barium gold gallium germanide BaAuGa2Ge (I-4m2, No. 119) | DFT-r2SCAN | formation energy per atom -0.51 eV atom⁻¹